DFT results

Q: What does r2SCAN+rVV10 give for neutral interstitial F in CoLa2Ba2Te2O12 (R-3) (38-atom cell)?
A: The net spin moment of the cell is 7 μB and the largest spin moment on one atom is 2.946 μB.

Task: estimate the rVV10 result for B replacing C (site 3 of 3) in silver tricyanomethanide (AgC4N3) (Ima2) (1 in 32).
Answer: net spin moment of the cell 0.999 μB and largest spin moment on one atom 0.165 μB

Q: What does GGA-PBEsol give for Gd replacing Nb in trigonal lithium niobate (1 in 8)?
A: The net spin moment of the cell is 5 μB and the largest spin moment on one atom is 6.463 μB.

Task: estimate the HSE result for vanadium replacing Y (site 2 of 2) in YSi3 (I4/mmm) (1 in 8) (remark: doubtful).
Answer: net spin moment of the cell 2.684 μB